Calculated properties

Zn3SSeTe (P3m1) by RPBE => calculated widest band gap in the vicinity of the Fermi level 0.493 eV, calculated energy gap between occupied and unoccupied states 0.493 eV
Al4PAs3 (Pmm2), neutral P-on-Al antisite defect (next to 4 As), 32-atom cell by DFT (PBE) => calculated widest band gap in the vicinity of the Fermi level 0.620 eV, calculated energy gap between occupied and unoccupied states 0.171 eV
Li16SBr11Cl4 (P1) by revPBE+D3(BJ) => calculated widest band gap in the vicinity of the Fermi level 4.316 eV, calculated energy gap between occupied and unoccupied states 0.582 eV
Hf3ZrO8 (I-42m) by HSE06@PBE => calculated widest band gap in the vicinity of the Fermi level 6.404 eV, calculated energy gap between occupied and unoccupied states 6.404 eV
Mg4ZnO5 (C2/m), substitutional Cu on the Mg site (site 2 of 2), 1 in 20 by DFT (PBEsol) => calculated widest band gap in the vicinity of the Fermi level 1.886 eV, calculated energy gap between occupied and unoccupied states 0.197 eV
Mg2ZnO3 (P-3m1) by HSEsol => calculated widest band gap in the vicinity of the Fermi level 4.577 eV, calculated energy gap between occupied and unoccupied states 4.577 eV
GeSiO4 (C2221), neutral Si vacancy, 24-atom cell by HSE06@PBE (remark: doubtful) => calculated widest band gap in the vicinity of the Fermi level 2.759 eV
GeSi5N8 (I-4) by PBE0@PBE => calculated widest band gap in the vicinity of the Fermi level 5.705 eV, calculated energy gap between occupied and unoccupied states 5.705 eV